When LaRhSi3 (I4mm) is calculated with DFT (r2SCAN), the E_f is -0.9 eV per atom.